Crystal; System; Functional; Remark; Result
polar dissociation of an isolated CrOBr3 molecule to CrBr3⁺ and O⁻ by electron impact; -; r²SCAN-D4//ωB97X-D3(BJ); "not checked against measurements; a ground state's spin is unsure"; thermochemical threshold energy at 0 K 12.53 eV
bcc Mo(210) with a flat, clean surface; primitive surface cell; PBEsol + Boltzmann transport; the same calculation in r2SCAN missed its lab check; "diffuseness 1 - p of electron scattering (share of drift momentum lost, 0 if specular) 0.759; added resistivity times thickness per surface of a thick film (averaged over current directions) 8.70 μΩ cm nm; added resistivity times thickness per surface of a thick film (current along [001]) 8.20 μΩ cm nm; added resistivity times thickness per surface of a thick film (current along [1-20]) 9.20 μΩ cm nm; diffuseness 1 - p of electron scattering (share of drift momentum lost, 0 if specular) (before relaxation) 0.703; added resistivity times thickness per surface of a thick film (if it were fully diffuse) 11.46 μΩ cm nm"